First-principles data

[r2SCAN+rVV10] Ru(0001) slab with H adatoms in threefold fcc sites at full monolayer coverage, C atom (in a molecule with no bond to the surface; bonded to N and 2 C) of intact adsorbed aniline, areal coverage of 0.99 per square nanometer: bond length C-N = 1.37 Å, bond length C-C = 1.40 Å, height above the adsorbate-free surface's top heavy atom = 3.5 Å